DFT results

compound, space group, theory, remark, result
Na2CdTeS, P3m1, HSE06, -, "theoretical smallest direct band-gap energy Eg,dir 2.27 eV; bandgap calculated with spin–orbit coupling (SOC) 2.00 eV; theoretical smallest same-k valence-to-conduction gap with SOC 2.00 eV"
CaHg(CO3)2, R-3, HSE06, -, "theoretical smallest direct band-gap energy Eg,dir 4.62 eV; bandgap calculated with spin–orbit coupling (SOC) 3.76 eV; theoretical smallest same-k valence-to-conduction gap with SOC 4.59 eV"
tantalum platinum selenide Ta2Pt3Se8, Pbam, HSE06, -, "theoretical smallest direct band-gap energy Eg,dir 1.31 eV; bandgap calculated with spin–orbit coupling (SOC) 1.14 eV; theoretical smallest same-k valence-to-conduction gap with SOC 1.21 eV"
ErCmS3, Cmcm, HSE06, 4f levels left out, "theoretical smallest direct band-gap energy Eg,dir 2.05 eV; bandgap calculated with spin–orbit coupling (SOC) 1.58 eV"
CsLiSbCl6, P312, HSE06, -, "theoretical smallest direct band-gap energy Eg,dir 1.01 eV; bandgap calculated with spin–orbit coupling (SOC) 0.91 eV"
potassium lithium zinc bromide KLiZn2Br6, C2/c, r2SCAN+rVV10, -, "theoretical smallest direct band-gap energy Eg,dir 3.92 eV"
LiSrTa2O6(OH), Ama2, GW (G0W0 from r2SCAN), -, "theoretical smallest direct band-gap energy Eg,dir 4.49 eV; quasiparticle weight at the valence band maximum 0.76; quasi-particle pole strength at the conduction band bottom 0.82; bandgap calculated with spin–orbit coupling (SOC) 4.45 eV; theoretical smallest same-k valence-to-conduction gap with SOC 4.47 eV"
SrTiGeO5, P2_1/c, HSE06, -, "theoretical smallest direct band-gap energy Eg,dir 4.71 eV; bandgap calculated with spin–orbit coupling (SOC) 4.58 eV"